Al2 Ga1 P3 (space group Immm, #71), on the lattice of GaAl2As3 / WC / density of states within about 0.2 eV of the Fermi energy 0.517 states/eV per atom
ordered AlP0.8Sb0.2 (space group R3m, #160) / WC / density of states within about 0.2 eV of the Fermi energy 0.045 states/eV per atom